First-principles data

Al$_{3}$Si$_{5}$N$_{9}$O [No. 57] | DFT-PBEsol | lowest optical phonon at the zone centre (negative if imaginary) -274.8 cm⁻¹ | mean electronic relative permittivity 4.963 | long-wavelength refractive index (mean over directions) 2.228
KH$_{2}$PO$_{3}$Se [No. 8], sheared by +2.4% between the [100] and [010] axes | DFT-r2SCAN | energy relative to the unstrained cell 0.620 meV/atom | shear stress 0.565 GPa
Ba$_{2}$Cu$_{2}$PBiO [No. 8] | DFT (LDA) | density of states within about 0.2 eV of the Fermi level 0.624 states/eV per atom
vanadium oxydifluoride [No. 44], up-up-down-down magnetic structure | HSE06+D3(BJ) | calculated band gap 3.58 eV
AgCoBa$_{2}$N [No. 123] | DFT-HSE06 | density of states within about 0.2 eV of the Fermi level 0.418 states/eV per atom | shear modulus (Hill average) 29.77 GPa | Young's modulus (Hill average) 76.44 GPa | elastic constant C11 99.94 GPa | elastic constant C12 23.30 GPa | elastic constant C13 21.38 GPa
Ag$_{5}$Pt [No. 189] | DFT-r2SCAN | density of states within about 0.2 eV of the Fermi level 0.292 states/eV per atom
CuIrRuNb [No. 47], (001) plane strained biaxially by +1.2% | vdW-DF | density of states within about 0.2 eV of the Fermi level 0.989 states/eV per atom | mean Fermi velocity 2.773 10⁵ m/s | energy relative to the unstrained cell 3.847 meV/atom | mean in-plane stress, positive in tension 3.501 GPa
LiCu$_{3}$Au$_{4}$ [No. 139] | DFT-PBEsol | bulk modulus 143 GPa
CrNb$_{2}$Ta$_{3}$C$_{6}$ [No. 156] | DFT-r2SCAN | volume 10.9 Å³ per atom
SnCuPd$_{2}$ [No. 123] | r2SCAN+rVV10 | density of states within about 0.2 eV of the Fermi level 0.373 states/eV per atom | mean Fermi velocity 7.245 10⁵ m/s
Fr2PtH4 [I4/mmm] | DFT-r2SCAN | shear modulus (Hill average) 4.76 GPa | Young's modulus (Hill average) 12.76 GPa | elastic constant C11 15.50 GPa | elastic constant C12 10.98 GPa | elastic constant C13 11.00 GPa
NiCo2Ge2 [P4/mbm], at 5 GPa | DFT (LDA) | density of states within about 0.2 eV of the Fermi level 0.673 states/eV per atom